{"formula": "InAuNiSn", "sg": "P3m1", "xc": "PET-OMat-S (machine-learned potential)", "frequency of the lowest Γ-point optical mode (negative values denote imaginary frequencies) [1/cm]": 91.58}
{"formula": "LiPdBa2", "sg": "#160", "xc": "PET-OMat-S (machine-learned potential)", "frequency of the lowest Γ-point optical mode (negative values denote imaginary frequencies) [1/cm]": 44.20}